Computed values

compound, space group, system, method, mean transverse strain [%]
CdZn2S3, "P3m1, #156", -3.6% uniaxial strain parallel to [1-100], r²SCAN, 1.140
Ga3AsSb2, "P3m1, #156", +1.2% uniaxial strain parallel to [1-100], PBEsol, -0.296
CaCu2O2, "I41/amd, #141", -0.8% uniaxial strain parallel to [110], r²SCAN, 0.221
Hf2Ti2CN3, "R-3m, #166", +3% uniaxial strain parallel to [0001], PBE, -0.690
Sc2In3Al2N7, "R3m, #160", +1% uniaxial strain parallel to [0001], r²SCAN, -0.173
InGa3TeSe3, "P3m1, #156", +1% uniaxial strain parallel to [11-20], PBE+D3(BJ), -0.255
W7Mo, "P-4m2, #115", +1.6% uniaxial strain parallel to [001], PBE, -0.308
FeCo2Si6, "P-3m1, #164", -2% uniaxial strain parallel to [0001], PBEsol, 0.695